Simulation summary

r2SCAN run on monoclinic Ti4NbWAl6 (C2/m) finished: ρ_calc = 5.484 g cm⁻³, ⟨dNN⟩ = 2.767 Å, lattice parameter a = 7.901 Å, lattice constant b = 8.197 Å, c lattice constant = 6.215 Å, conventional unit-cell parameter β = 108.5 deg
MACE-MPA-0 (machine-learned potential) run on cubic Mg4Au4GaSn3 (P-43m), on the lattice of Mg4Au4Al3Ga (remark: without LO-TO splitting) finished: highest phonon wavenumber at q = 0 (without LO–TO splitting) = 259 cm⁻¹
PBEsol run on tetragonal BeZn3S4 (I-42m) (remark: without LO-TO splitting) finished: highest phonon wavenumber at q = 0 (without LO–TO splitting) = 531 cm⁻¹
PBEsol run on rhombohedral ordered Sn0.4Si0.2Ge0.4 (R3m), at 4 GPa (remark: without LO-TO splitting) finished: highest phonon wavenumber at q = 0 (without LO–TO splitting) = 377 cm⁻¹
rVV10 run on monoclinic CoPS4 (C2/m) finished: V/N = 17.6 Å³/atom
r2SCAN+D3(BJ) run on BiAsSe3 (R3m) finished: minimum optical phonon frequency ω_min at the Γ point (imaginary modes negative) = 29.11 cm⁻¹
PBEsol run on LiGaC (F-43m) finished: CBM effective mass = 0.30 m₀
r2SCAN+rVV10 run on KCuO (I4/mmm) finished: formation energy per atom = -1.10 eV/atom
PBEsol run on rhombohedral La6IrO12 (R-3) finished: lattice parameter a = 10.22 Å, c lattice constant = 9.845 Å, ρ_calc = 6.808 g cm⁻³, ⟨dNN⟩ = 2.186 Å
r2SCAN-L run on tetragonal MgZrAg (P4/nmm) finished: electronic DOS in a window of about ±0.2 eV centered on the Fermi energy = 0.377 states/eV per atom
r2SCAN run on trigonal CoAuCu (P3m1) finished: net magnetization = 0.64 μB per atom
SevenNet-l3i5 (machine-learned potential) run on La2GaFeO6 (R-3) (remark: not the ground state) finished: minimum optical phonon frequency ω_min at the Γ point (imaginary modes negative) = 20.70 cm⁻¹
PET-OMat-S (machine-learned potential) run on Ni6SbAs (Cmmm) finished: minimum optical phonon frequency ω_min at the Γ point (imaginary modes negative) = -60.51 cm⁻¹
PBEsol run on tetragonal ZrTi2AlIn2 (I4/mmm) finished: computed VBM–CBM gap = 0.00 eV
HSE06 run on rhombohedral ordered Cd0.2Zn0.8Se0.4Te0.6 (R3m) finished: lattice parameter a = 4.273 Å, c lattice constant = 52.69 Å, ρ_calc = 5.469 g cm⁻³, ⟨dNN⟩ = 2.576 Å, shortest Te–neighbor distance in the first coordination shell = 2.638 Å, maximum first-shell bond length around tellurium = 2.806 Å
r2SCAN run on monoclinic AgAu5In (Cm) finished: electronic DOS in a window of about ±0.4 eV centered on the Fermi energy = 0.270 states/eV per atom, highest Γ-point phonon frequency of the simulation cell = 132.6 cm⁻¹, excess enthalpy over a mechanical mixture of C2/m Ag6In and C2/m Au6In = -34.68 meV per atom
PET-OMAD-S (machine-learned potential) run on Ga3Al5As4P4 (R3m) finished: c44 = 34.87 GPa, ν (Hill average) = 0.272, HV (empirical estimate) = 6.004 GPa, longitudinal wave speed cL in a polycrystal = 5.855 km/s, vt (polycrystal) = 3.279 km/s, ΘD (elastic) = 390.5 K
PET-OMat-S (machine-learned potential) run on tetragonal LaTaN2S (P4mm) finished: G_VRH = 45.47 GPa, Young's modulus (Voigt–Reuss–Hill average) = 119.0 GPa, c11 = 203.2 GPa, c12 = 94.15 GPa, c13 = 65.63 GPa, c33 = 121.6 GPa
PBEsol run on rhombohedral ordered In0.5GaAl0.5O3 (R-3) finished: minimum optical phonon frequency ω_min at the Γ point (imaginary modes negative) = 112.9 cm⁻¹, average high-frequency dielectric constant = 4.088, long-wavelength index of refraction (isotropic average) = 2.022, optical birefringence (extraordinary minus ordinary) = -0.172
N12 run on Ni6GeAs (P4/mmm) finished: electronic DOS in a window of about ±0.2 eV centered on the Fermi energy = 0.579 states/eV per atom
LDA run on monoclinic InGaAlN3 (Cm) finished: computed VBM–CBM gap = 1.28 eV
MACE-MPA-0 (machine-learned potential) run on SnPb2SSe2 (P-3m1) finished: bulk modulus = 46 GPa
PBEsol run on Be3ZnSe4 (P-43m), at 10 GPa finished: V/N = 16.4 Å³/atom
r2SCAN run on cubic ZrSeTe (F-43m) finished: bulk modulus = 34 GPa
PBEsol run on cubic Ag4LaY (F-43m) finished: ν (Hill average) = 0.369, longitudinal wave speed cL in a polycrystal = 3.623 km/s, vt (polycrystal) = 1.653 km/s, ΘD (elastic) = 199.8 K
PET-MAD-S 1.6 (machine-learned potential) run on orthorhombic PbCdSn2Se4 (Pmmm) finished: V/N = 26.7 Å³/atom
HSE06 run on Nb2WMoC4 (P3m1) finished: electronic DOS in a window of about ±0.2 eV centered on the Fermi energy = 0.343 states/eV per atom
r2SCAN run on trigonal Ba2Cd2O2SeTe (P3m1), on the lattice of Ba2Zn2O2SeTe (remark: without LO-TO splitting) finished: highest phonon wavenumber at q = 0 (without LO–TO splitting) = 535 cm⁻¹
PBE0-1/3 run on cubic NiZrF6 (Fm-3m), -0.75% biaxial strain in the (001) plane finished: minimum optical phonon frequency ω_min at the Γ point (imaginary modes negative) = -47.86 cm⁻¹
DD-r2SCANH run on BeZnSeTe (Pmm2), +1.5% uniaxial strain along [001], other dimensions held finished: computed VBM–CBM gap = 2.60 eV
PET-MAD-S 1.6 (machine-learned potential) run on tetragonal HfTiSi (I4/mmm) (remark: without LO-TO splitting) finished: highest phonon wavenumber at q = 0 (without LO–TO splitting) = 346 cm⁻¹
r2SCAN run on monoclinic ordered Sc0.5In0.5YN2 (C2/m) finished: ρ_calc = 6.135 g cm⁻³, ⟨dNN⟩ = 2.335 Å, lattice parameter a = 11.00 Å, lattice constant b = 3.365 Å, c lattice constant = 5.840 Å, conventional unit-cell parameter β = 99.79 deg